{"compound": "O vacancy near the interface of amorphous Al2O3 on the (001) surface of bixbyite In2O3", "system": "7.3 Å into the bixbyite In2O3 from interface 1, at a site bonded to 4 In", "method": "HSE06", "remark": "one site in one model; one charge is only metastable; not converged with the cell's size; this method missed its lab check; includes rebonding", "vertical level above valence band of bixbyite In2O3 (charge +2 to +1) [eV]": 3.05, "relaxation energy after the vertical transition (charge +2 to +1) [eV]": 0.40, "vertical level above valence band of bixbyite In2O3 (charge +1 to +2) [eV]": 1.92, "relaxation energy after the vertical transition (charge +1 to +2) [eV]": 0.74, "mass-weighted displacement ΔQ between the charge states (+2/+1) [amu^½ Å]": 6.9}